Crystal & Case & Functional & Remark & ⁶⁷Zn C_Q [MHz] \\
\hline
amorphous InGaZnO4 & Zn atom (bonded to 5 O at 1.98 to 2.25 Å), defect-free, quenched sample 8 & HSE06 on r2SCAN geometries & such values missed their lab check; a learned potential made the glass & -17.3 \\